Simulation summary

* freestanding (010)-oriented brookite (Pbca) TiO2 film 6 cation layers thick, indices for (a, b, c) = (9.2, 5.4, 5.1) Å, 2 H2O(ads) per 47 Å² on each side: r2SCAN+rVV10 (remark: not checked against measurements) average nearest-neighbour bond length in cation plane 1 counted inwards from the surface (mean of upper and lower faces) 1.902 Å, average nearest-neighbour bond length in cation plane 2 counted inwards from the surface (mean of upper and lower faces) 1.937 Å, average nearest-neighbour bond length in cation plane 3 counted inwards from the surface (mean of upper and lower faces) 1.941 Å
* unsupported 3-cation-layer Hf0.5Zr0.5O2 (011) slab cleaved from the antipolar Pbca phase, pristine surface, alternating planes of hafnium and zirconium, indexed using lattice parameters 10.0, 5.2 and 5.1 Å: r2SCAN+rVV10 (remark: not checked against measurements; the film left that phase as it relaxed, and what it became depends on the search) average nearest-neighbour bond length in cation plane 1 counted inwards from the surface (mean of upper and lower faces) 2.079 Å, average nearest-neighbour bond length in cation plane 2 counted inwards from the surface (mean of upper and lower faces) 2.085 Å